Task: estimate the HISS result for the (010) surface of TaW3 in Immm (6.7 Å film).
Answer: calculated band gap 0.0 eV

Task: estimate the r2SCAN result for the ordered Sn₀.₅Ge₀.₅O₂ (001) surface in C2/m (22.3 Å film).
Answer: calculated band gap 3.0 eV

Q: What does r2SCAN give for Al₃Ga₃PAs₅ in R3?
A: The calculated band gap is 1.3 eV.

Q: What does HSEsol give for the (100) surface of LaGa3 in C2/m (10.9 Å film)?
A: The calculated band gap is 0.0 eV.

Task: estimate the HSE06 result for the Y₄SeS₂ (112̄0) surface in R3̄m (5.8 Å film).
Answer: calculated band gap 0.0 eV

Task: estimate the PBEsol+DMFT result for La₃Ag₂NiGa₃ in P6̄2m.
Answer: calculated band gap 0.0 eV

Q: What does HSE06 give for a (110) film of LaYAgCu (about 8 Å thick, with Au for the outermost Ag)?
A: The calculated band gap is 0.0 eV.

Q: What does r2SCAN+rVV10 give for the (100) surface of In4AlAs5 in I-4 (19.0 Å film)?
A: The calculated band gap is 1.1 eV.

Q: What does LDA give for LiCd₂GaS₄ in I4̄2m?
A: The calculated band gap is 1.8 eV.

Task: estimate the PBEsol+DMFT result for a (10-11) film of VSn (about 8 Å thick).
Answer: calculated band gap 0.0 eV

Task: estimate the HISS result for the NaAlSe₂ (100) surface in I4/mcm (7.5 Å film).
Answer: calculated band gap 4.0 eV

Q: What does HSE06 give for the (001) surface of TiTa5W6 in Immm (13.6 Å film)?
A: The calculated band gap is 0.0 eV.

Task: estimate the HSE06 result for the ZnAl₃ (010) surface in C2/m (4.2 Å film).
Answer: calculated band gap 0.0 eV

Task: estimate the LDA result for TlO₄Br in Pnma.
Answer: calculated band gap 3.0 eV

Q: What does PBEsol give for the Ti₅Ru₄Ga (110) surface in P4/mmm (4.3 Å film)?
A: The calculated band gap is 0.0 eV.

Q: What does HSEsol give for the Pd₂Ag₂Al (110) surface in I4/mmm (8.2 Å film)?
A: The calculated band gap is 0.0 eV.